Simulation summary

- K7La5H2O10 [C2/m]: r2SCAN magnetization M 0.00 μB/atom
- Cr3Ti2WO16 [P-1]: r2SCAN+rVV10 magnetization M 0.00 μB/atom
- BaTh2S4 [Cmcm]: r2SCAN magnetization M 0.00 μB/atom
- Cu₂MgGeSe₄ [I4̄2m, No. 121]: r2SCAN magnetization M 0.00 μB/atom
- CsBaTi₅NbSb₈ [Fmm2, No. 42]: r2SCAN+rVV10 magnetization M 0.00 μB/atom
- Ag₁₅Hg₂Al₁₅O₃₂ (silver mercury aluminum oxide) [Cm, No. 8]: r2SCAN magnetization M 0.00 μB/atom
- Ag₂CdSnSe₂S₂ [C2, No. 5]: r2SCAN+rVV10 magnetization M 0.00 μB/atom
- zircon-type HfSiO₄: PBEsol magnetization M 0.00 μB/atom
- CuIrO4 [Cmmm]: r2SCAN magnetization M 0.00 μB/atom
- Co3NiSi4 [Pm]: r2SCAN (remark: the magnetic order is undecided) magnetization M 0.00 μB/atom
- CuAlSiSe₄ [I4̄, No. 82]: r2SCAN magnetization M 0.00 μB/atom
- intermetallic TaZnGa₂ [P4/mmm, No. 123]: PBEsol magnetization M 0.00 μB/atom